DFT results

Br6 Cs1 Np1 Tl1 (space group P3̄1c, trigonal) / r2SCAN+U / calculated smallest direct gap: 1.88 eV / bandgap calculated with spin–orbit coupling (SOC): 1.76 eV
Cl4 Cs2 Sr1 (space group Pbam, orthorhombic) / HSE06 / calculated smallest direct gap: 6.23 eV / bandgap calculated with spin–orbit coupling (SOC): 6.20 eV
CuSnSbO6 (space group P42nm) / HSE06 / calculated smallest direct gap: 2.40 eV / bandgap calculated with spin–orbit coupling (SOC): 2.26 eV
chalcopyrite GaAlN₂ / HSE06 / calculated smallest direct gap: 4.23 eV / bandgap calculated with spin–orbit coupling (SOC): 4.23 eV
zinc tetraphosphide (space group P4₁2₁2, tetragonal) / GW (G0W0 from r2SCAN) / calculated smallest direct gap: 1.55 eV / quasiparticle weight at the valence band maximum: 0.76 / QP weight at the CBM: 0.78 / bandgap calculated with spin–orbit coupling (SOC): 1.52 eV / calculated minimum direct band gap with spin-orbit coupling: 1.55 eV
Ba2 Ca1 S3 (space group P3̄m1, trigonal) / HSE06 / calculated smallest direct gap: 3.39 eV / bandgap calculated with spin–orbit coupling (SOC): 3.00 eV
MgSO4·4H2O (space group P21/c) / r2SCAN+rVV10 / calculated smallest direct gap: 6.14 eV
Ca1 K2 S4 Sn2 (space group C2/m, monoclinic) / HSE06 / calculated smallest direct gap: 1.66 eV / bandgap calculated with spin–orbit coupling (SOC): 1.58 eV / calculated minimum direct band gap with spin-orbit coupling: 1.64 eV
PaTaVO6 (space group P-31c) / HSE06 / calculated smallest direct gap: 2.57 eV / bandgap calculated with spin–orbit coupling (SOC): 2.44 eV
Ba4 F6 O1 (space group P4₂/nmc, tetragonal) / HSE06 / calculated smallest direct gap: 5.03 eV / bandgap calculated with spin–orbit coupling (SOC): 5.01 eV
C₃₈H₃₂F₂N₂Si₂ (space group P1̄, triclinic) / HSE06 / calculated smallest direct gap: 3.09 eV / bandgap calculated with spin–orbit coupling (SOC): 2.94 eV
K1 O4 Rb2 Tc1 (space group I4̄, tetragonal) / HSE06 / calculated smallest direct gap: 2.57 eV / bandgap calculated with spin–orbit coupling (SOC): 2.21 eV